Simulation summary

Task: estimate the LDA result for polar orthorhombic (Pca21) HfO₂ with Ba on 6.25% of the cation sites and compensating vacancies on 3.12% of the O sites ((001) film, -2% biaxial strain, Hf₃₀Ba₂O₆₂ SQS cell, single domain, axis 1 = long axis, axis 3 ∥ P (fluorite reference)) (remark: not checked against measurements).
Answer: piezoelectric constant d33,f of a clamped film (along its normal) -3.20 pm/V

Task: estimate the PBEsol result for beryllium-doped wurtzite ZnO (8.33% of cation sites) ((0001) film, biaxial strain ε = +3%, one Zn₄₄Be₄O₄₈ quasirandom cell, no domain walls) (remark: the same calculation in r2SCAN+rVV10 missed its lab check).
Answer: piezoelectric constant d33,f of a clamped film (along its normal) 9.80 pm/V